Computed values

HSE06 run on TiO [Fm-3m] (remark: doubtful: it includes the strain energy of another functional's geometry) finished: formation enthalpy = -2.32 eV atom⁻¹ [measured: formation enthalpy = -519.7 kJ/mol (cubic, 298 K)]
HSE06 run on NbMnAs [P-62m] (remark: not the ground state; doubtful: it includes the strain energy of another functional's geometry) finished: formation enthalpy = -0.34 eV atom⁻¹
SevenNet-l3i5 (machine-learned potential) run on AlSc3Mg2O8 [R-3m] finished: formation enthalpy = -3.17 eV atom⁻¹
rev-vdW-DF2 run on MoSnS4 [Cm] finished: formation enthalpy = -0.47 eV atom⁻¹